We ran DFT (r2SCAN) on an O atom (bonded to 1 In, 1 Ga and 1 Zn; 3.31 Å from the defect) at interstitial H (charge +1; as a hydroxyl; nearest metals Zn at 2.4 Å, In at 2.6 Å, In at 2.9 Å, In at 3.1 Å and Ga at 3.2 Å) in low-density amorphous InGaZnO₄ (5.24 g/cm³) (remark: such values missed their lab check; a learned potential made the glass) and found that its ¹⁷O quadrupole coupling C_Q (eQV_zz/h) is 5.02 MHz and its electric field gradient asymmetry parameter is 0.25.